DFT results

formula & symmetry & method & remark & result & observed \\
\hline
KSrCuH4 & P21/m & r2SCAN meta-GGA & - & pressure coefficient of the band gap dE_g/dP -14.9 meV/GPa; theoretical band-gap deformation potential dE_g/d ln V 0.32 eV; theoretical direct-gap volume deformation potential a$_V$ -0.36 eV; bulk modulus B 21.8 GPa & - \\
C$_3$H$_3$LiMnO$_6$ & No. 198 & r²SCAN+U+rVV10 & - & pressure coefficient of the band gap dE_g/dP -213 meV/GPa; theoretical band-gap deformation potential dE_g/d ln V 3.77 eV; theoretical direct-gap volume deformation potential a$_V$ 3.80 eV; volume scaling exponent of the magnetic moment 0.01; bulk modulus B 17.7 GPa & - \\
Na$_2$RuO$_3$ & No. 15 & r2SCAN meta-GGA & - & pressure coefficient of the band gap dE_g/dP -2.3 meV/GPa; theoretical band-gap deformation potential dE_g/d ln V 0.24 eV; theoretical direct-gap volume deformation potential a$_V$ 0.32 eV; volume scaling exponent of the magnetic moment 0.12; bulk modulus B 105 GPa & - \\
TlSmW$_2$O$_8$ & No. 15 & r2SCAN meta-GGA & 4f levels left out & pressure coefficient of the band gap dE_g/dP -58.9 meV/GPa; theoretical band-gap deformation potential dE_g/d ln V 5.97 eV; theoretical direct-gap volume deformation potential a$_V$ 5.60 eV; bulk modulus B 101 GPa & - \\
SrAuScSe$_3$ & No. 11 & r2SCAN meta-GGA & - & pressure coefficient of the band gap dE_g/dP -20.7 meV/GPa; theoretical band-gap deformation potential dE_g/d ln V 1.06 eV; theoretical direct-gap volume deformation potential a$_V$ 1.06 eV; bulk modulus B 51.4 GPa & - \\
SmCuW2O8 & P-1 & r2SCAN meta-GGA & 4f levels left out & pressure coefficient of the band gap dE_g/dP 4.2 meV/GPa; theoretical band-gap deformation potential dE_g/d ln V -0.41 eV; bulk modulus B 95.5 GPa & - \\
Ba$_2$MnNbO$_6$ & No. 15 & r²SCAN+U & - & pressure coefficient of the band gap dE_g/dP -25.1 meV/GPa; theoretical band-gap deformation potential dE_g/d ln V 3.56 eV; theoretical direct-gap volume deformation potential a$_V$ 3.56 eV; volume scaling exponent of the magnetic moment 0.28; bulk modulus B 142 GPa & - \\
Ag5F7 & P-1 & r2SCAN meta-GGA & - & pressure coefficient of the band gap dE_g/dP -2.8 meV/GPa; theoretical band-gap deformation potential dE_g/d ln V 0.17 eV; theoretical direct-gap volume deformation potential a$_V$ -0.15 eV; volume scaling exponent of the magnetic moment -0.07; bulk modulus B 61.5 GPa & - \\
Cu$_5$Sc$_5$O$_{13}$ & No. 1 & r2SCAN meta-GGA & - & pressure coefficient of the band gap dE_g/dP -2.5 meV/GPa; theoretical band-gap deformation potential dE_g/d ln V 0.36 eV; theoretical direct-gap volume deformation potential a$_V$ 0.30 eV; volume scaling exponent of the magnetic moment 1.82; bulk modulus B 147 GPa & - \\
ordered Hg$_{0.5}$Cd$_{0.5}$Te & No. 8 & r²SCAN+rVV10 & - & pressure coefficient of the band gap dE_g/dP 64.8 meV/GPa; theoretical band-gap deformation potential dE_g/d ln V -2.78 eV; theoretical direct-gap volume deformation potential a$_V$ -2.78 eV; bulk modulus B 43.0 GPa & - \\
BaSn$_2$F$_6$ & No. 15 & r2SCAN meta-GGA & - & pressure coefficient of the band gap dE_g/dP -64.9 meV/GPa; theoretical band-gap deformation potential dE_g/d ln V 1.54 eV; theoretical direct-gap volume deformation potential a$_V$ 0.26 eV; bulk modulus B 23.8 GPa & - \\
dittmarite-type NH4NiPO4·H2O & - & r²SCAN+U+rVV10 & - & pressure coefficient of the band gap dE_g/dP 18.7 meV/GPa; theoretical band-gap deformation potential dE_g/d ln V -1.14 eV; theoretical direct-gap volume deformation potential a$_V$ -1.17 eV; volume scaling exponent of the magnetic moment 0.00; bulk modulus B 60.8 GPa & - \\
Ag$_4$GeTe$_3$ & No. 9 & r²SCAN+rVV10 & - & pressure coefficient of the band gap dE_g/dP -50.0 meV/GPa; theoretical band-gap deformation potential dE_g/d ln V 1.95 eV; theoretical direct-gap volume deformation potential a$_V$ 0.64 eV; bulk modulus B 39.1 GPa & - \\
Sr$_3$In$_2$O$_5$F$_2$ & No. 139 & r2SCAN meta-GGA & - & pressure coefficient of the band gap dE_g/dP 39.3 meV/GPa; theoretical band-gap deformation potential dE_g/d ln V -4.31 eV; theoretical direct-gap volume deformation potential a$_V$ -7.85 eV; bulk modulus B 110 GPa & - \\
Zn$_2$Cr$_5$(PO$_4$)$_6$ & No. 2 & r²SCAN+U & - & pressure coefficient of the band gap dE_g/dP -19.8 meV/GPa; theoretical band-gap deformation potential dE_g/d ln V 2.84 eV; theoretical direct-gap volume deformation potential a$_V$ 2.84 eV; volume scaling exponent of the magnetic moment 0.12; bulk modulus B 144 GPa & - \\
Ba$_3$VO$_5$ & No. 140 & r²SCAN+U & - & pressure coefficient of the band gap dE_g/dP -4.8 meV/GPa; theoretical band-gap deformation potential dE_g/d ln V 0.37 eV; theoretical direct-gap volume deformation potential a$_V$ 0.48 eV; volume scaling exponent of the magnetic moment 0.09; bulk modulus B 76.5 GPa & - \\
Ba$_2$FeO$_4$ & No. 14 & r²SCAN+U & - & pressure coefficient of the band gap dE_g/dP 10.5 meV/GPa; theoretical band-gap deformation potential dE_g/d ln V -0.66 eV; theoretical direct-gap volume deformation potential a$_V$ -0.49 eV; volume scaling exponent of the magnetic moment 0.14; bulk modulus B 63.4 GPa & - \\
B-type scandium sesquioxide & - & r2SCAN meta-GGA & - & pressure coefficient of the band gap dE_g/dP 7.9 meV/GPa; theoretical band-gap deformation potential dE_g/d ln V -1.48 eV; theoretical direct-gap volume deformation potential a$_V$ -2.09 eV; bulk modulus B 188 GPa & Sc2O3 (Ia-3): bulk modulus 154 GPa \\
Rb2Ga2P2S9 & Pmn21 & r²SCAN+rVV10 & - & pressure coefficient of the band gap dE_g/dP -105 meV/GPa; theoretical band-gap deformation potential dE_g/d ln V 1.84 eV; theoretical direct-gap volume deformation potential a$_V$ 1.84 eV; bulk modulus B 17.6 GPa & - \\
SrYAlS$_4$ & No. 11 & r2SCAN meta-GGA & - & pressure coefficient of the band gap dE_g/dP -64.3 meV/GPa; theoretical band-gap deformation potential dE_g/d ln V 2.69 eV; theoretical direct-gap volume deformation potential a$_V$ 1.11 eV; bulk modulus B 41.8 GPa & - \\
RbBi(SCN)$_4$ & No. 18 & r2SCAN meta-GGA & - & pressure coefficient of the band gap dE_g/dP -144 meV/GPa; theoretical band-gap deformation potential dE_g/d ln V 1.67 eV; theoretical direct-gap volume deformation potential a$_V$ 1.26 eV; bulk modulus B 11.6 GPa & - \\
W7MoSe16 & P-6m2 & r²SCAN+rVV10 & - & pressure coefficient of the band gap dE_g/dP -84.9 meV/GPa; theoretical band-gap deformation potential dE_g/d ln V 3.34 eV; bulk modulus B 39.3 GPa & - \\
Ba$_2$Cr$_2$Ti$_4$O$_{13}$ & No. 12 & r²SCAN+U & - & pressure coefficient of the band gap dE_g/dP -11.7 meV/GPa; theoretical band-gap deformation potential dE_g/d ln V 1.59 eV; theoretical direct-gap volume deformation potential a$_V$ 1.47 eV; volume scaling exponent of the magnetic moment 0.13; bulk modulus B 136 GPa & - \\
Ba$_2$CaSnTe$_4$ & No. 10 & r²SCAN+rVV10 & - & pressure coefficient of the band gap dE_g/dP -109 meV/GPa; theoretical band-gap deformation potential dE_g/d ln V 4.08 eV; bulk modulus B 37.3 GPa & - \\